crystal & symmetry & system & method & result \\
\hline
GeSi$_{5}$C$_{5}$Sn & Cm & - & DFT (PBE) & density of states within about 0.4 eV of the Fermi level 0.097 states/eV per atom \\
Pt8GeSi7 & Pm & -1.2% biaxial strain in the (001) plane & DFT (PBE) & density of states within about 0.4 eV of the Fermi level 0.256 states/eV per atom; energy relative to the unstrained cell 4.043 meV/atom; mean in-plane stress, positive in tension -3.237 GPa \\
NbW$_{3}$S$_{8}$ & P$\bar{6}$m2 & - & RPBE & density of states within about 0.4 eV of the Fermi level 0.187 states/eV per atom \\
VPt2Si3 & Pmc21 & - & rev-vdW-DF2 & density of states within about 0.4 eV of the Fermi level 0.335 states/eV per atom \\